DFT results

As4 Li2 Na3 Nb1 Ni1 Sr1 [P1] was studied in DFT (r2SCAN), where its crystallographic density Dx equals 4.11 g cm⁻³, its ΔE vs. competing phases equals 30 meV per atom and its atomization energy per atom equals 3.32 eV per atom.
A (101̄1) slab of Ca-Rh-In compound Ca₂Rh₃In [P6₃/mmc] was studied in DFT (r2SCAN), where its work function Φ equals 3.02 eV.
the Zr-Nb compound ZrNb₃ [Fm3̄m] was studied in DFT (r2SCAN), where its crystallographic density Dx equals 8.07 g cm⁻³, its ΔE vs. competing phases equals 94 meV per atom, its atomization energy per atom equals 6.15 eV per atom and its density of states at the Fermi level equals 1.74 per eV per atom.
the tantalum tin germanide Ta₅Sn₂Ge [I4/mcm] was studied in r²SCAN+rVV10, where its V/N equals 17.9 Å³ per atom.
In3 Li3 Pd1 Pt3 Sn1 Ti4 [R3m] was studied in hybrid DFT (HSE06), where its theoretical Eg equals 1.09 eV.
Within r²SCAN's bands fitted to HSE06's (with spin-orbit coupling), ordered Sn₀.₇₅Ge₀.₂₅ [P4̄m2] is found to have a HSE06+SOC band gap of the bands used (negative for band overlap) of -0.28 eV.
Cd6 F6 O6 Te1 [R3̄] was studied in DFT (r2SCAN), where its crystallographic density Dx equals 6.67 g cm⁻³ and its atomization energy per atom equals 3.49 eV per atom.
Fe2 O3 Pr2 S2 [I4/mmm] was studied in DFT (r2SCAN), where its compression modulus equals 96 GPa.
the terbium vanadium boride TbVB₄ [Pbam] was studied in DFT (r2SCAN), where its crystallographic density Dx equals 6.96 g cm⁻³, its ΔE vs. competing phases equals -14 meV per atom and its density of states at the Fermi level equals 0.18 per eV per atom.
Within DFT (r2SCAN), the (11-20) surface of ZnSnN2 [P3m1] is found to have a surface energy γ of 1.52 J/m^2.
Within hybrid DFT (HSE06), the silver copper tantalum sulfide Ag₂CuTaS₄ [P4̄2m] is found to have a theoretical minimum direct energy gap of 3.40 eV, a crystallographic density Dx of 4.63 g cm⁻³ and a ΔE vs. competing phases of -7 meV per atom.
Within DFT (r2SCAN), SmNiP [P63/mmc] (remark: 4f moments left out) is found to have a net magnetic moment μ of 0.00 Bohr magnetons per atom.
In3AsS3 [Cm] was studied in r²SCAN+rVV10, where its ΔEf equals -0.58 eV per atom.
Within DFT (r2SCAN), the Sc-Ti-Co compound Sc₃TiCo₄ [Im3̄m] is found to have a crystallographic density Dx of 5.83 g cm⁻³, a ΔE vs. competing phases of 19 meV per atom, an atomization energy per atom of 4.78 eV per atom and a density of states at the Fermi level of 0.36 per eV per atom.
Within DFT (r2SCAN), ordered Cd₀.₇₅Zn₀.₂₅S(102) surface [I4̄2m] is found to have a surface energy γ of 0.47 J/m^2.
Within r²SCAN+U, the copper palladium oxide Cu₂Pd₃O₈ [P1̄] is found to have an elastic shear modulus of 41 GPa and a Young's modulus of 106 GPa.
Within DFT-PBEsol, B2 Ca2 Mg1 N4 [I4̄2d] is found to have a V/N of 13.2 Å³ per atom.
the strontium lead hafnium oxide SrPbHf₂O₆ [Pmn2₁] was studied in a fit to the RPA's screening (on r²SCAN's bands), where its screening parameter equals 1.40 Å⁻¹.
Sc7 Se6 Te8 Y6 [R3̄] was studied in DFT (r2SCAN), where its V/N equals 26.1 Å³ per atom.
A (211) slab of Er-Hf-Ru compound ErHf₃Ru₄ [Im3̄m] was studied in DFT (r2SCAN), where its work function Φ equals 3.79 eV.
Within DFT (r2SCAN), silicon telluride(010) surface [C2/c] is found to have a surface energy γ of 0.05 J/m^2.
Within r²SCAN's bands fitted to HSE06's (with spin-orbit coupling), the calcium lead tin selenide CaPbSnSe₃ [P3m1] (temperature: 600, bands: hse06, carriers: electrons, doping: 19) is found to have an E_CBM − E_VBM of the bands used (HSE06+SOC) of 0.76 eV.
ordered ScGa₀.₅Al₂.₅(113) surface [P4/mmm] was studied in DFT (r2SCAN), where its work function Φ equals 4.08 eV.
the lanthanum copper silicide LaCuSi₃ [I4mm] was studied in anisotropic Eliashberg theory in r²SCAN, where its anisotropic Migdal–Eliashberg critical temperature Tc calculated with r²SCAN equals 4.7 K.
the barium ruthenium germanide BaRu₃Ge₂ [P6/mmm] was studied in DFT (r2SCAN), where its crystallographic density Dx equals 8.74 g cm⁻³, its ΔE vs. competing phases equals 269 meV per atom, its atomization energy per atom equals 4.96 eV per atom and its density of states at the Fermi level equals 0.50 per eV per atom.
the strontium selenide SrSe₃ [P4̄2₁m] was studied in r²SCAN+rVV10, where its elastic shear modulus equals 25 GPa and its Young's modulus equals 63 GPa.
Ba3 O26 Si4 Ta6 [P6̄2m] was studied in DFT (r2SCAN), where its ΔEf equals -3.23 eV per atom.
F4 In2 O2 Zn1 [P4₂/mnm] was studied in r²SCAN+rVV10, where its ΔEf equals -2.35 eV per atom.
the scandium zirconium niobium nitride ScZr₆NbN₈ [Fm3̄m] was studied in isotropic Eliashberg theory in r²SCAN, where its superconducting critical temperature Tc (isotropic Migdal–Eliashberg, r2SCAN) equals 16.9 K.
Within DFT (r2SCAN), the (11-23) surface of HfTi2Nb6Mo [R-3m] is found to have a work function Φ of 4.02 eV.
the titanium tantalum oxide TiTaO₄ [Cmm2] was studied in DFT (r2SCAN), where its ΔEf equals -3.13 eV per atom.
ZrMoC2 [R3m] was studied in DFT (r2SCAN), where its net magnetic moment μ equals 0.00 Bohr magnetons per atom.